DFT results

formula & case & functional & remark & Fermi contact coupling A_iso of ¹⁷O [MHz] & ¹⁷O HFC tensor principal value of least magnitude [MHz] & principal value of A(¹⁷O) with the second-largest magnitude [MHz] & ¹⁷O hyperfine coupling A_zz (largest-magnitude principal value) [MHz] \\
\hline
low-density amorphous InGaZnO4 (5.53 g/cm³) & O atom (neighbours Ga at 1.85 Å (which has 4 O), In at 2.08 Å (5 O), In at 2.19 Å (4 O); 3.0 Å from the defect) at an O vacancy holding one H (charge 0; as H on metal; the missing O was bonded to 2 In and 1 Ga; nearest metals In at 1.9 Å, Ga at 2.0 Å, In at 2.2 Å, Zn at 3.9 Å and Zn at 3.9 Å) & HSE06 on r2SCAN geometries & not checked against measurements; a learned potential made the glass; this form is never the stable one in HSE06 & -66.9 & -57.1 & -57.2 & -86.3 \\